DFT results

Formula; Space group; Method; Width of the energy range where the principal components of Re ε differ in sign [eV]; Mean imaginary part of the interband dielectric function from 800 to 2500 nm
Y8As3PSe4; R-3m; r2SCAN meta-GGA; 0.00; 3.6
CoSbS2; R-3m; r2SCAN meta-GGA; 0.59; 12